DFT results

Formula & Case & Functional & Remark & Result \\
\hline
P + Nb system (two neutral atoms in free space) & state: lowest found, energy reference: free atoms & scalar-relativistic Hartree-Fock & not checked against measurements & interaction energy (0.5 Å apart) 1179.9 eV; interaction energy (0.6 Å apart) 671.8 eV; interaction energy (0.7 Å apart) 417.1 eV; interaction energy (0.8 Å apart) 271.5 eV; interaction energy (0.9 Å apart) 178.3 eV; interaction energy (1 Å apart) 116.0 eV \\
Si dangling bond (backed by three O) with added F near the interface of SiO2 on Si(001) & a-SiO2 side of interface 1, d = 3.1 Å & DFT-r2SCAN & one site in one model; the site was built around H, so may be tight; a lower structure may be missing; not checked against measurements & binding energy (positive if bound) relative to interstitial F 4.3 Å into the amorphous SiO2 (Fermi level at the VBM of Si) 4.24 eV; binding energy (positive if bound) relative to interstitial F 4.3 Å into the amorphous SiO2 (Fermi level at mid-gap of Si) 3.86 eV; binding energy (positive if bound) relative to interstitial F 4.3 Å into the amorphous SiO2 (Fermi level at the CBM of Si) 3.48 eV \\
rutile-type TiO2 & epitaxial (001) film, -1% in-plane biaxial strain, P42/mnm symmetry & r²SCAN+rVV10 & not checked against measurements & share of O in the valence band edge 0.98; share of Ti in the conduction band edge 0.97 \\
reaction Ru(Me-amd)(CO)2* → Ru(CO)2* + Me-amd* on Ru/Si-terminated CsCl-type RuSi(110) & Me-amd: N,N'-dimethylacetamidinate & harmonic transition-state theory on RPBE//rev-vdW-DF2 & the saddle has no imaginary mode on a rigid slab; the surface itself rearranges & log10 of the forward rate constant in s⁻¹ (200 °C) 9.5; log10 of the forward rate constant in s⁻¹ (300 °C) 10.2; log10 of the forward rate constant in s⁻¹ (400 °C) 10.7; log10 of the backward rate constant in s⁻¹ (300 °C, per site at unit coverages) 8.6 \\